DFT results

Calculations on a Ga atom (bonded to 4 O; 2.80 Å from the defect) at an O vacancy holding one H (charge -1; as H on metal; the missing O was bonded to 2 Ga and 2 Zn; nearest metals Ga at 1.8 Å, Zn at 2.5 Å, Ga at 2.9 Å, In at 3.3 Å and Zn at 3.5 Å) in InGaZnO4 in a low-density amorphous state at 5.24 g/cm³ with DFT-r2SCAN (remark: not checked against measurements; a learned potential made the glass; it may ionize in a larger cell; metals trap two of the electrons, and in HSE06 such forms are almost never as stable as charge +1; includes a lasting rearrangement of the glass; without the cell's charged background, about 0.2 eV higher per unit of positive charge; with the core hole its sign may differ) yield a ΔEB(Ga 1s, initial state) with respect to the pristine-film Ga average of 0.17 eV and a ΔEB(Ga 1s, initial state) with respect to the same site in the defect-free cell of 0.17 eV.